DFT results

crystal & symmetry & case & method & remark & result \\
\hline
formation of MoH(O)(SiH$_{3}$O)Cl$_{2}$ from MoO$_{2}$Cl$_{2}$ and SiH$_{4}$ via gas-phase addition & - & - & CCSD(T)//ωB97X-D3(BJ) & not checked against measurements & ΔH$_{rxn}$ at 298 K -23.2 kJ/mol \\
clean (110) surface of molybdenum & - & reaction [C4H9O3P]H* + Hf(NMe2)4 → [C4H9O3P]Hf(NMe2)3* + HNMe2 (Hf(NMe2)4 = tetrakis(dimethylamido)hafnium) at a full inhibitor layer of butylphosphonic acid (bound by BuPO3H2 → PC4H10O3* + ½ H2; 5.9 per nm²), less one molecule per cell,, lateral cell area 1.54 nm², under 10 Pa of gas & transition-state theory on optB88-vdW//r²SCAN+rVV10 & not checked against measurements; a structure isn't fully relaxed; from a constrained structure, not a true saddle; the reference layer relaxed to a lower form; with estimated vibrations & E$_{a}$(from adsorbed state, 250 °C) in the Arrhenius rate law 3.74 eV; common logarithm of the forward reaction rate coefficient (per second, from the adsorbed state) at 250 °C -26.9; log10 of the fraction of impinging molecules that react at 250 °C -39.2 \\
Zr$_{2}$Al & I4/mcm & orientation-averaged, single crystal, diffuse surface scattering (p = 0) & PBEsol + a Boltzmann size-effect model & not checked against measurements; its bulk resistivity comes from a calculation that missed its lab check & thin-film resistivity at 295 K and 5 nm thickness 65.0 μΩ·cm; thin-film resistivity at 295 K and 10 nm thickness 58.3 μΩ·cm; thin-film resistivity at 295 K and 20 nm thickness 55.1 μΩ·cm; thin-film resistivity at 295 K and 50 nm thickness 53.4 μΩ·cm \\
RhH(PF3) adsorbed on Si-terminated MnP-type RhSi(011) (axes b < a < c) & - & - & optB88-vdW//rev-vdW-DF2 & the same calculation in rev-vdW-DF2 missed its lab check & energy of formation from Rh(s), HF(g), PH$_{3}$(g) and H$_{2}$(g) -3.17 eV \\
titanium & P6$_{3}$/mmc & interstitial nitrogen atom (N$_{i}$), preferred site, N with 6 Ti nearest neighbors, NH$_{3}$ as N source and H$_{2}$ as by-product & r²SCAN+rVV10 on rescaled r²SCAN geometries & the same calculation in r2SCAN missed its lab check on heats of solution & E$_{sol}$ (no ZPE) -3.38 eV; solution energy including r2SCAN zero-point energy -3.79 eV \\
the gas-phase dissociative ionization e⁻ + MgEt(OH) → MgEt⁺ + OH + 2 e⁻ & - & - & CCSD(T)//ωB97X-D3(BJ) & not checked against measurements & 0 K thermochemical limit for the reaction 11.21 eV \\
amorphous multicomponent oxide with In, Ga and Zn cations in a mole ratio of 1:1:2 & - & O atom (bonded to 1 In, 1 Ga and 2 Zn; 2.96 Å from the defect) at interstitial H (charge +1; as a hydroxyl; nearest metals In at 2.5 Å, Zn at 2.5 Å, In at 2.7 Å, In at 2.7 Å and Zn at 2.7 Å) & r2SCAN & not checked against measurements; a learned potential made the glass; without the cell's charged background, about 0.2 eV higher per unit of positive charge; with the core hole its sign may differ & O 1s binding energy shift in the initial-state approximation, relative to the O mean in the pristine film -0.13 eV; O 1s binding energy shift in the initial-state approximation, relative to the same atom without the defect 0.12 eV \\
clean Si(001)-2x1 & - & reaction 2 Bi (top layer) → Bi2(g) + a dimer vacancy (desorption of a group V dimer) at the two atoms of one dimer (bare Bi and bare Bi), 2.36 nm² simulation cell & RPBE//r²SCAN+rVV10 & not checked against measurements; its electronic state is in doubt & energy change of reaction, final state = separated products 4.24 eV \\
amorphous multicomponent oxide with In, Ga and Zn cations in a mole ratio of 5:1:3 & - & In atom (bonded to 5 O at 2.04 to 2.38 Å), pristine, quenched model 2 & r2SCAN & such values missed their lab check, which had only other elements; a learned potential made the glass & ¹¹⁵In C_Q -381 MHz; quadrupole asymmetry parameter η 0.10 \\
first transition state in the aqueous cleavage of the Si-O bond of SiF2-O in the ring SiF2O(SiH2O)3 (a cluster model of SiO2) by HF with H3O⁺ & - & 3 further explicit waters, etchant at 1 mol/L, its parts already together, associative path; at this point: Si-F forms and H transfer & ωB97M-V/SMD//B3LYP-D4 & - & Si(central)–O(leaving) Wiberg index 0.73; intrinsic atomic orbital (IAO) charge on the Si center 2.03 e; IAO charge q(O) of the leaving atom -1.01 e; Si-F Wiberg bond order (forming bond) 0.20 \\
the aqueous equilibrium [MoO3(OH)]⁻ + C2H4O3 ⇌ [MoO2(C2H2O3)(OH)(H2O)]⁻ & - & ligand, in any protonation state: glycolate & ωB97M-V/SMD//B3LYP-D4 with no outer waters & not checked against measurements, and ωB97M-V/SMD's mean absolute error on binding constants is 8.1 log units & decadic logarithm of K$_{eq}$ at 25 °C 1.7; standard Gibbs free energy of reaction at 25 °C -10.0 kJ/mol \\
MoO2(HBr)NBr adsorbed on Mo/N-terminated β-Mo2N(001) & - & - & rev-vdW-DF2 & - & d$_{min}$(Mo_ads-Mo_surf) 2.69 Å; smallest bond length between Br of the adsorbate and Mo of the surface 2.60 Å; smallest bond length between N of the adsorbate and Mo of the surface 1.75 Å; smallest bond length between O of the adsorbate and Mo of the surface 1.98 Å; r$_{max}$(Mo–Br), adsorbate-internal bonds 2.90 Å; d(Br–H) in the adsorbate 1.44 Å \\